At the G0W0@r2SCAN + r2SCAN relaxation energies level, the As interstitial in InAl7N8 in Cm, no. 8 (alloy with an ordered atomic arrangement) (remark: a lower state may be missing; not converged with the cell's size; the host's gap may be too narrow; not checked against measurements) shows a (0/−1) level relative to the valence band maximum of 3.32 eV.
At the r2SCAN+rVV10 level, the reaction SiH3Cl(g) → SiH2Cl* + H* (dissociative adsorption; SiH2Cl goes to the Ge atom and H to the Si atom) at the two atoms of one dimer (bare Si and bare Ge) on otherwise H-covered Si(001)-2×1 (2.36 nm² cell) shows a zero-point vibrational energy (ZPVE) correction to the barrier height, measured from the adsorbed state of -0.02 eV, a zero-point vibrational energy (ZPVE) correction to the TS energy, relative to the separated reactants of 0.00 eV, a zero-point correction to E_ads before reaction of 0.02 eV and a zero-point energy correction to the reaction energy from the separated reactants to the product of 0.04 eV.
At the LAK on r2SCAN geometries level, an O atom (bonded to 1 In and 2 Zn at 1.95 to 2.06 Å) in amorphous oxide with a metal composition of In:Ga:Zn = 1:3:6 (defect-free, melt-quenched sample 3) (remark: such values missed their lab check; a learned potential made the glass) shows a ¹⁷O quadrupole coupling constant (C_Q) of 3.15 MHz.
According to r2SCAN+rVV10, the reaction SnH4(g) + H* → SnH3* + H2(g) (exchange with a surface group; the molecule's Sn atom gives one of its own H atoms to the leaving group, and takes the surface's) at a surface Si atom on hydrogen-covered silicon (110) surface (1.25 nm² supercell) (remark: not checked against measurements) has a forward reaction barrier from the adsorbed state of 1.99 eV, an ETS relative to separated reactants of 1.81 eV, a reverse activation energy from the adsorbed products of 2.27 eV and an Ea,overall incl. desorption (largest energy increase from any state to a later one) of 1.99 eV.